First-principles data

Crystal, Case, Functional, Remark, Result
wurtzite Al₀.₆₇Sc₀.₃₃N(0001) film sandwiched between Ti-terminated TiN(111) electrodes under short-circuit conditions, "8 cation planes thick, ordered alloy with zigzag chains of the rarer cation, rock-salt TiN strained to fit the film, single domain, with Y in place of all the outermost cations at its top interface", r2SCAN+rVV10, not checked against measurements; the electrode is strained by up to 5.6%; an interface reacted, energy difference between polarization states (up minus down) 0.44 J m-2
reaction Mo(CH2CHCH2)Cp(CO)2* + H* → MoCp(CO)2* + CH3CHCH2* on Mo(321) precovered with 10.8 H per nm², 1.67 nm² of surface per periodic cell, harmonic transition-state theory on optB88-vdW//rev-vdW-DF2, "the same calculation in rev-vdW-DF2 missed its lab check on clean surfaces' barriers; an adsorbate's ring lies on the surface, and has nearly left its metal; the barrier may be too low, as DFT didn't follow the whole path; may be too fast, as any rise to the separated fragments isn't counted", "lg(k_f/s⁻¹) at 200 °C, site-normalised, unit coverages 7.1; lg(k_f/s⁻¹) at 300 °C, site-normalised, unit coverages 8.3; lg(k_f/s⁻¹) at 400 °C, site-normalised, unit coverages 9.2"
hydroxylated wz-ZnO(0001) with 5.6 bridging OH per nm², "reaction O-H* + Zn(iPr)2 → O-Zn(iPr)* + C3H8 (first ligand exchange), cell cross-section 1.08 nm² parallel to the surface", rev-vdW-DF2//r2SCAN+rVV10, r2SCAN+rVV10 missed its lab check on barriers; a barrierless path may exist; a lower path may exist; the polar slab has an unscreened field, barrier height referenced to the adsorbed state 0.43 eV; ΔE‡ measured from the infinitely separated reactants -0.50 eV; reverse barrier from the adsorbed products 1.33 eV; overall kinetic barrier for reaction and desorption (largest cumulative climb between any state and a later one) 0.43 eV
monoclinic Ga₂O₃, "molybdenum incorporated on the gallium sublattice, charge +2, spin 1/2, on the Ga site with 6 O at a mean 2.00 Å, about Cs symmetry, nucleus: Ga with 4 O at 1.81 to 1.89 Å, 3.37 Å from the atom with the most spin, mean of 2 alike", r2SCAN on HSE06 geometries, -, e²qQ/h for ⁶⁹Ga 25.6 MHz; spin density integrated over the atom's Voronoi cell 0.008 electrons